Computed values

Crystal; Symmetry; System; Theory; Remark; Result; measured
Si(111) bearing one Cl per top Si atom, following adsorption of 5.2 Cl per nm²; -; lateral cell area of 1.15 nm²; r2SCAN+rVV10; a rebuilt layer, which a real surface needn't reach; "average Bader charge before modification on lifted surface Si bonded to 1 added Cl 0.71 e; average Bader atomic charge after the modification, for lifted surface Si bonded to 1 of the added Cl 1.52 e"; -
H-loss channel forming HONH⁻ in DEA to gaseous NH₂OH; -; parent molecule: hydroxylamine; B2GP-PLYP-D3(BJ)//ωB97X-D3(BJ); not checked against measurements; thermochemical threshold at 0 K 3.49 eV; -
Cu_6 cluster adsorbed on the α-cristobalite SiO₂(101) surface at a coverage of 4.9 single silanols/nm²; -; most stable configuration found, no reaction with the surface; rev-vdW-DF2; "the same calculation in r2SCAN+rVV10 missed its lab check; a cluster changed between flat and heaped in this method; the flat form isn't level"; "cluster binding energy per atom vs. separated adatoms on the surface (positive = bound) 1.63 eV; E_f/atom, referenced to the bulk metal 1.50 eV; binding energy per atom relative to free atoms (positive = bound) 2.10 eV; reaction energy for dissociation into adsorbed fragments of 4 and 2 atoms 1.85 eV; reaction energy for dissociation into adsorbed fragments of 3 and 3 atoms 2.86 eV"; -
orthorhombic (oIII, Pca2_1) Hf₀.₅Zr₀.₅O₂ with 3.12% of its oxygen sites left vacant without charge compensation; -; Hf₁₆Zr₁₆O₆₂ SQS (one configuration), (111) film, in-plane strain -2% biaxial, single domain, long axis labelled 1, polarization axis labelled 3 with its sense taken from the fluorite parent; r2SCAN; not checked against measurements; "e33 -2.12 C/m²; e31 -1.28 C/m²; e32 -1.67 C/m²; e15 -0.19 C/m²; e24 0.71 C/m²"; -
CCCH(O)O on Mo(321); -; -; rev-vdW-DF2; -; "minimum adsorbate–surface C–Mo distance 2.04 Å; minimum adsorbate–surface O–Mo distance 2.16 Å; longest carbon-carbon bond length in the adsorbate 1.55 Å; r(C–H) within the adsorbate 1.10 Å; maximum C–O bond distance in the adsorbate 1.48 Å"; -
Br-loss channel forming RuO₂Br⁻ in DEA to gaseous RuO₂Br₂; -; -; r2SCAN-D4//ωB97X-D3(BJ); not checked against measurements; thermochemical threshold at 0 K -0.88 eV; -
C14 Mg₂Ca; -; -; r2SCAN; -; "lattice constant a 6.227 Å; c 10.101 Å"; a = 6.239, c = 10.146 Å (hexagonal)
wurtzite GaN; -; Liᵢ defect, +1 charge state, excluding phonon scattering by free carriers, isotropic average; PBEsol (partly with r2SCAN force constants) + T-matrix and Boltzmann transport; "the same calculation in r2SCAN missed its lab check on dopants that give free carriers; the defect's scattering is probably a little low"; "kL (300 K, defect conc. 1e17 cm⁻³) 224 W/(m·K); phononic thermal conductivity at room temperature with 1 × 10¹⁸ defects per cubic centimeter 223 W/(m·K); phonon thermal conductivity at room temperature and a defect density of 1 × 10¹⁹ cm⁻³ 208 W/(m·K); lattice heat conductivity for 1 × 10²⁰ defects per cubic centimetre at room temperature 152 W/(m·K); lattice thermal conductivity (LTC) with 1 × 10^21 defects/cm^3 at room temperature 79.5 W/(m·K)"; -
unsupported (111) nanosheet comprising 5 cationic layers of c-HfO₂ (Fm-3m); -; H₂O adsorbed on both faces, 4 per 44 Å² on each; r2SCAN+rVV10; "not checked against measurements; the film left that phase as it relaxed, and what it became depends on the search"; "excess stress per surface in the direction of the 7.13 Å cell edge (positive values tensile) 7.29 N/m; excess in-plane normal force per unit width per face perpendicular to the 7.13 Å cell edge (positive in tension) -6.53 N/m; abs. excess shear stress (per face, along the 7.13 Å cell axis) 1.38 N/m"; -
the gas-phase ion-pair formation e⁻ + SiMe3(nBu) → SiMe3⁻ + nBu⁺ (rearranged) + e⁻; -; -; B2GP-PLYP-D3(BJ)//ωB97X-D3(BJ); not checked against measurements; thermochemical threshold at 0 K 10.01 eV; -
reaction Al(EtCp)Cl2* → Al(EtCp)Cl* + Cl* on Al-terminated RuAl(100); -; -; r2SCAN+rVV10//rev-vdW-DF2; "the same calculation in rev-vdW-DF2 missed its lab check; the saddle has no imaginary mode on a rigid slab; the top lies below the separated reactants or products"; "energy barrier for the surface reaction from the adsorbed initial state 0.30 eV; transition-state energy relative to the gas-phase reactant -2.00 eV"; -
adsorbate-free Cu(111); -; "surface Cu atom (bonded to 9 Cu, and to C of the adsorbate; 0.4 Å above the adsorbate-free surface's top heavy atom) beside intact adsorbed 1,3-dimethylimidazol-2-ylidene, θ = 1.14 nm⁻²"; r2SCAN+rVV10; -; "smallest bonded Cu–Cu distance 2.56 Å; maximum bond distance r_max(Cu–Cu) 2.76 Å; Cu(surface)-C(adsorbate) bond distance 1.98 Å"; -
wurtzite GaN with Sc on 25% of the cation sites, with the dopants filling whole columns along c; -; stress-free, Ga36Sc12N48 cell; r2SCAN+rVV10; -; "mass density 5.366 g/cm3; effective polar phonon wavenumber perpendicular to c 544 1/cm; c-axis effective polar phonon wavenumber 490 1/cm"; -
non-defect In-O bond near the interface of a-InGaZnO₄ covered by a-SiO₂; -; 1.8 Å into the amorphous InGaZnO4 from interface 1, total charge 0, reaction: In-O + H2 → In-H + H-O; r2SCAN+rVV10; "one path at one site in one model; not checked against measurements"; "forward energy barrier 0.24 eV; reverse activation energy 0.05 eV; ΔE_rxn 0.19 eV"; -
AlMe3 adsorbed on fluorinated bixbyite Y2O3(111), with 3.1 bridging F per nm²; -; coverage 0.52 per nm², intact; r2SCAN+rVV10; not checked against measurements; adsorption energy relative to half a TMA dimer in the gas phase -2.00 eV; -
bixbyite In₂O₃; -; As_In defect, charge +2, on the In site with 6 O at 2.18 Å, atom: O with 1 As at 1.88 Å and 3 In at 2.25 to 2.35 Å, 1.9 Å from the defect; HSE06 ΔSCF on r2SCAN geometries; such values missed their lab check; ΔBE(O 1s) vs. defect-free bulk 1.28 eV; -
amorphous InGaZnO4 (cooled at 270 K/ps); -; "Zn atom (neighbours O at 1.93, 2.03 and 2.06 Å; H at 1.72 Å; nearest metal Ga at 2.78 Å; 1.72 Å from the defect) at an O vacancy holding one H (charge -1; as H on metal; the missing O was bonded to 2 In and 2 Zn; nearest metals Zn at 1.9 Å, In at 2.0 Å, In at 2.5 Å, Zn at 2.8 Å and In at 3.5 Å)"; r2SCAN; "such values missed their lab check; a learned potential made the glass; metals trap two of the electrons, and in HSE06 such forms are almost never as stable as charge +1; includes a lasting rearrangement of the glass"; "⁶⁷Zn quadrupole coupling C_Q (eQV_zz/h) -19.6 MHz; electric field gradient asymmetry parameter 0.73"; -
splitting of cyclo[CH(SiI₃)CHCHCHCH]* into cyclopentadienyl* and SiI₃* on CsCl-type RuSi(110) with mixed Ru/Si termination; -; -; rev-vdW-DF2; not checked against measurements; energy of reaction with all species adsorbed separately -1.56 eV; -
amorphous oxide with a metal composition of In:Ga:Zn = 4:2:3; -; O atom (bonded to 2 In and 2 Zn at 1.94 to 2.23 Å), sample 5, generated by quenching, no defect introduced; r2SCAN; "such values missed their lab check; a learned potential made the glass"; "NQCC C_Q for ¹⁷O -1.52 MHz; electric field gradient asymmetry parameter 0.63"; -
zinc-blende InAs; F-43m; interstitial Ta, with the pure elements as reservoirs; rev-vdW-DF2 with HSE06 band edges; "a lower state may be missing; an unsure finite-size correction; not checked against measurements"; "defect formation energy with EF halfway between the VBM and CBM 2.66 eV; most stable charge state with the Fermi level at midgap 4 e"; -
the gas-phase dissociation CF2=CH → CF2C + H; -; parent molecule: 2,2-difluorovinyl radical; PBE0-D3(BJ)//ωB97X-D3(BJ); not checked against measurements; bond dissociation energy D_0 4.57 eV; -
germanium atom replacing gallium in a free-standing GaS monolayer; -; -; r2SCAN+rVV10; such values missed their lab check; "(0/+1) level relative to the valence band maximum 1.81 eV; (0/+1) level's depth below the conduction band minimum 0.99 eV; defect level ε(+1/0) with respect to the vacuum level -4.68 eV; (−1/0) level relative to the valence band maximum 2.24 eV; (−1/0) level's depth below the conduction band minimum 0.57 eV; defect level ε(0/-1) with respect to the vacuum level -4.26 eV"; -
isolated O⁰–Ir⁰ atom pair; -; putative electronic ground state; scalar-relativistic r2SCAN; -; ΔE from the lowest to the next-lowest electronic configuration found at R = 1.5 Å 0.29 eV; -
amorphous oxide with a metal composition of In:Ga:Zn = 2:1:2; -; O atom (bonded to 2 In, 1 Ga and 1 Zn at 2.03 to 2.18 Å), sample 1, generated by quenching, no defect introduced; r2SCAN with semicore states; "such values missed their lab check; a learned potential made the glass"; NQCC C_Q for ¹⁷O -2.92 MHz; -